Calculated properties

According to r2SCAN+rVV10, the reaction P=O + HF → P(F)-OH of one molecule with one P=O bond in P-doped amorphous SiO2 (PSG) with eight Si atoms for every P atom (simulation cell Si₃₂P₄O₇₄) (at one 1.45 Å bond picked for a low transition state, with the attacked P bonded to 4 O, and the double bond's O to 1 P) (remark: this method missed its lab check on reaction energies; the glass is a bond-switching model) has a ΔG_rxn (25 °C, each gas at 1 bar) of 0.27 eV, a ΔG_rxn (400 °C, each gas at 1 bar) of 0.86 eV and a ΔG_rxn (900 °C, each gas at 1 bar) of 1.63 eV.